| Crystal | Space group | Method | Mean Sn–neighbor distance (5 nearest neighbors) [Å] |
|---|---|---|---|
| orthorhombic La₂Zn₆Sn₂Ge | Amm2 | r²SCAN | 2.706 |